Crystal & Space group & Method & Modulus of rigidity (G) [GPa] & E-modulus [GPa] \\
\hline
Gd7YGa8O24 & Cm & r²SCAN & 91 & 236 \\
ZnCo$_{2}$Si & Fm$\bar{3}$m & GGA-PBEsol & 85 & 227 \\